DFT results

Calculations on a Ti substitutional on Pu in PuCl₃ in P6₃/m (1 out of 6) with PBEsol (remark: doubtful) yield an average DOS within approximately ±0.4 eV of the Fermi level of 1.582 states/eV per atom and a DOS spin polarization near E_F of 99.37 %.
Calculations on a neutral F-site vacancy in Rb₂CrF₆ in Fm-3m (36-atom supercell) with PBEsol yield an average DOS within approximately ±0.4 eV of the Fermi level of 0.472 states/eV per atom, a DOS spin polarization near E_F of 100 %, a total spin magnetic moment of the cell of 9 Bohr magnetons and a largest atomic spin magnetic moment of 2.005 Bohr magnetons.
Calculations on La₂Pd₆B in P-3m1 with MS0 yield an average DOS within approximately ±0.4 eV of the Fermi level of 0.294 states/eV per atom.
With HSE06, we obtain for In substituting for Pd in PdSe2 in Pa-3 (1 in 8) an average DOS within approximately ±0.4 eV of the Fermi level of 0.426 states/eV per atom.
Calculations on Zr₅Te₄ in I4/m with optB88-vdW yield an average DOS within approximately ±0.4 eV of the Fermi level of 0.688 states/eV per atom.
Calculations on ScMo5 in Cmmm with mBEEF yield an average DOS within approximately ±0.4 eV of the Fermi level of 0.614 states/eV per atom.
With r2SCAN, we obtain for LiRh₄ZnGa₂ in P4/mmm an average DOS within approximately ±0.4 eV of the Fermi level of 0.451 states/eV per atom.
Calculations on a Pb substitutional on Nb in β-Nb₂C in P-31m (1 out of 18) with LDA yield an average DOS within approximately ±0.4 eV of the Fermi level of 0.490 states/eV per atom.
With HSE06, we obtain for Ca₃Ni₂Zn₂Sb₄ in P-3m1 an average DOS within approximately ±0.4 eV of the Fermi level of 0.423 states/eV per atom.
Calculations on a Cr substitutional on Zr in ZrS in P4/nmm (1 out of 16) with PBEsol yield an average DOS within approximately ±0.4 eV of the Fermi level of 0.589 states/eV per atom, a DOS spin polarization near E_F of -0.19 %, a total spin magnetic moment of the cell of 3.418 Bohr magnetons and a largest atomic spin magnetic moment of 3.109 Bohr magnetons.
With SOGGA, we obtain for a neutral Ta self-interstitial in TaNiTe₂ in Pmna (32-atom supercell) an average DOS within approximately ±0.4 eV of the Fermi level of 0.479 states/eV per atom.
With WC, we obtain for Rh3Sn in Pm-3m an average DOS within approximately ±0.4 eV of the Fermi level of 1.107 states/eV per atom.
With LDA, we obtain for Mg substituting for Al in B20 PtAl in P213 (25% Mg) an average DOS within approximately ±0.4 eV of the Fermi level of 0.357 states/eV per atom.
Calculations on a neutral In-site vacancy (5-fold site) in RbIn₄ in I4/mmm (25-atom supercell) with r2SCAN+SOC yield an average DOS within approximately ±0.4 eV of the Fermi level of 0.394 states/eV per atom.
With GAM, we obtain for Mn substituting for Cu (site 1 of 3) in CoCu5Sn6 in R-3 (1 in 20) an average DOS within approximately ±0.4 eV of the Fermi level of 0.458 states/eV per atom and a largest atomic spin magnetic moment of 3.523 Bohr magnetons.
Calculations on HfVSe₃Te in Pm with r2SCAN+D3(BJ) yield an average DOS within approximately ±0.4 eV of the Fermi level of 0.401 states/eV per atom, a DOS spin polarization near E_F of 62.97 % and a largest atomic spin magnetic moment of 1.585 Bohr magnetons.
With OFR2, we obtain for Sr2Pt4AlGe3 in P-4m2 an average DOS within approximately ±0.4 eV of the Fermi level of 0.533 states/eV per atom.
With r2SCAN, we obtain for a neutral Pd antisite on the Pt site in RhPtPdSn in Pmmm (32-atom supercell) an average DOS within approximately ±0.4 eV of the Fermi level of 0.755 states/eV per atom.
With PBEsol, we obtain for Ta₃Cr in P4/mmm an average DOS within approximately ±0.4 eV of the Fermi level of 1.154 states/eV per atom.
Calculations on Os substituting for Ru in PdRuF6 in R-3 (1 in 4) with PBEsol (remark: doubtful: the cells may be in different spin or electronic states, so their differences needn't come from the stated change) yield an average DOS within approximately ±0.4 eV of the Fermi level of 0.655 states/eV per atom, a DOS spin polarization near E_F of -26.06 % and a total spin magnetic moment of the cell of 6.041 Bohr magnetons.
With r2SCAN, we obtain for an Au substitutional on Cu in Zr₂CuS₄ in I4₁/amd (1 out of 4) an average DOS within approximately ±0.4 eV of the Fermi level of 0.375 states/eV per atom.
With LDA, we obtain for a neutral Ni antisite on the Pd site in ScPdNi₄ in F-43m (24-atom supercell) an average DOS within approximately ±0.4 eV of the Fermi level of 1.421 states/eV per atom.
Calculations on a neutral P antisite on the Mn site in MnNi₅P in P4/mmm (28-atom supercell) with r2SCAN yield an average DOS within approximately ±0.4 eV of the Fermi level of 0.516 states/eV per atom, a DOS spin polarization near E_F of 8.08 %, a total spin magnetic moment of the cell of 14.52 Bohr magnetons and a largest atomic spin magnetic moment of 3.914 Bohr magnetons.
With HSE12, we obtain for Ni2InTe in Pbcm an average DOS within approximately ±0.4 eV of the Fermi level of 0.405 states/eV per atom.